Computed values

Task: estimate the TASK result for a (010)-oriented BeCd2SeTe2 surface (#44) (t_film = 4.3 Å).
Answer: ionisation energy 5.02 eV